{"formula": "monoclinic Y-Pd-Au compound YPd₈Au₂", "sg": "C2/m", "xc": "DFT (r2SCAN)", "modulus of elasticity in shear [GPa]": 48, "E [GPa]": 131}
{"formula": "orthorhombic Er₃Cu₄Si₄ (erbium copper silicide)", "sg": "Immm", "xc": "DFT (r2SCAN)", "modulus of elasticity in shear [GPa]": 87, "E [GPa]": 210}
{"formula": "tetragonal Nb₅Sb₄ (niobium antimonide)", "sg": "I4/m", "xc": "r²SCAN+rVV10", "modulus of elasticity in shear [GPa]": 55, "E [GPa]": 141}
{"formula": "GeAs2Te4", "sg": "R-3m", "xc": "r²SCAN+D4", "modulus of elasticity in shear [GPa]": 27, "E [GPa]": 65}
{"formula": "Y4As3", "sg": "I-43d", "xc": "r²SCAN+D4", "modulus of elasticity in shear [GPa]": 38, "E [GPa]": 97}
{"formula": "Ag16PdSn7Te16Se8", "sg": "Pm", "xc": "r²SCAN+rVV10", "modulus of elasticity in shear [GPa]": 10, "E [GPa]": 29}
{"formula": "cubic Ti₇Co₁₆Ge₈Bi", "sg": "Fm-3m", "xc": "DFT (r2SCAN)", "modulus of elasticity in shear [GPa]": 81, "E [GPa]": 211}
{"formula": "NaDyS2", "sg": "R-3m", "xc": "r²SCAN+rVV10", "modulus of elasticity in shear [GPa]": 36, "E [GPa]": 87}
{"formula": "monoclinic Na₂HgSiTe₄", "sg": "C2", "xc": "r²SCAN+rVV10", "modulus of elasticity in shear [GPa]": 10, "E [GPa]": 25}
{"formula": "KPd5Sb3", "sg": "Cmcm", "xc": "DFT (r2SCAN)", "modulus of elasticity in shear [GPa]": 27, "E [GPa]": 74}
{"formula": "triclinic Bi₈ReAs₇S₂₄", "sg": "P1", "xc": "r²SCAN+rVV10", "modulus of elasticity in shear [GPa]": 18, "E [GPa]": 44}
{"formula": "orthorhombic Rb-Au-Pb compound Rb₃AuPb₄", "sg": "Pmmn", "xc": "DFT (r2SCAN)", "modulus of elasticity in shear [GPa]": 7, "E [GPa]": 18}